DFT results

r²SCAN + Kubo-Greenwood on PBEsol geometries gives randomly placed P atoms on Rh sites in elemental rhodium (Rh) in Fm-3m (5.8 defects per 100 lattice sites, static lattice, directionally averaged) (remark: not checked against measurements) a residual resistivity of 24.4 μΩ cm and a residual resistivity per defect concentration of 4.2 μΩ cm per % of sites. r²SCAN + Kubo-Greenwood on PBEsol geometries predicts that randomly placed Al atoms on Ti sites in TiAl in P4/mmm (11.8 per 100 lattice sites, or 24% of the Ti sites, atoms at rest, averaged over directions) (remark: not checked against measurements) has a residual resistivity of 108 μΩ cm and a residual resistivity per defect concentration of 9.2 μΩ cm per % of sites. PBEsol + Kubo-Greenwood gives randomly placed interstitial O atoms in Ru2Al3 in I4/mmm (12.0 defects per 100 lattice sites, static lattice, directionally averaged) (remark: not checked against measurements; a cell changed shape, which a film might not allow) a residual resistivity of 67.5 μΩ cm and a residual resistivity per defect concentration of 5.6 μΩ cm per % of sites. LDA + Kubo-Greenwood on PBEsol geometries gives randomly placed interstitial H atoms in copper (Cu) in Fm-3m (5.8 defects per 100 lattice sites, static lattice, directionally averaged) (remark: not checked against measurements) a residual resistivity of 6.6 μΩ cm and a residual resistivity per defect concentration of 1.1 μΩ cm per % of sites.